Calculated properties

compound; space group; case; theory; remark; atomic p spin population ρp (PAW sphere) [electrons]
α-alumina; -; C replacing O paired with a vacancy on the O sublattice (C_{O}–V_{O}), charge -1, spin 1/2, about C1 symmetry, nucleus: O with 4 Al at 1.86 to 1.97 Å, 1.86 Å from the atom with the most spin; HSE06 hybrid DFT; -; 0.015
alpha-quartz silica; -; Pt interstitial (Pt_{i}), charge -1, spin 1/2, about C1 symmetry, nucleus: O with 2 Si at 1.60 to 1.86 Å and 1 Pt at 2.35 Å, 2.35 Å from the atom with the most spin; HSE06 hybrid DFT; this charge is never the stable one; 0.153
beta-silicon nitride; -; Mn replacing Si (Mn_{Si}), charge -1, spin 2, about Cs symmetry, nucleus: N with 2 Si at 1.67 Å and 1 Mn at 1.93 Å, 1.93 Å from the atom with the most spin, mean of 2 alike; HSE06 hybrid DFT; -; 0.025
monoclinic hafnium oxide; #14; As replacing O (As_{O}), charge 0, spin 1/2, on the O site with 3 Hf at a mean 2.08 Å, about C1 symmetry, nucleus: O with 3 Hf at 2.06 to 2.14 Å, 3.14 Å from the atom with the most spin; HSE06 hybrid DFT; this charge is never the stable one; 0.015